HSE06 predicts that the (110) surface of Y4ScSe4 (I4/m) (12.3 Å film) has a density of states within about 0.2 eV of the Fermi level of 0.766 states/eV per atom.

HSE06 gives the Ni<sub>8</sub>Hf (110) surface (I4/mmm, no. 139) (10.7 Å film) a density of states within about 0.2 eV of the Fermi level of 0.263 states/eV per atom, a spin polarisation near the Fermi level of -2.41 % and a largest spin moment on one atom of 0.864 μB.

PBEsol gives the Pd<sub>8</sub>Ti (001) surface (I4/mmm, no. 139) (5.8 Å film) a density of states within about 0.2 eV of the Fermi level of 1.013 states/eV per atom.

r2SCAN gives AlCuPd<sub>2</sub> (I4/mmm, no. 139) a density of states within about 0.2 eV of the Fermi level of 0.232 states/eV per atom and a mean Fermi velocity of 10.32 10⁵ m/s.